r²SCAN+rVV10 gives XeF2 on an unpassivated rutile TiO2(110) surface (adsorbed as the whole molecule, 0.87 per square nanometre) (remark: at best metastable, as a reacted form is lower in r2SCAN+rVV10) a shortest adsorbate–surface F–Ti distance of 2.14 Å and a maximum adsorption-induced Xe–F bond length change of 0.095 Å.